Formula  Space group  System  Theory  Diffusion barrier of oxygen vacancies along the easiest route, computed with a machine-learning force field (MLFF) [eV]
InZn2CuO4  P-3m1  ion: O, by: vacancy, directions: 1  a learned potential (on structures that it relaxed and DFT didn't)  1.26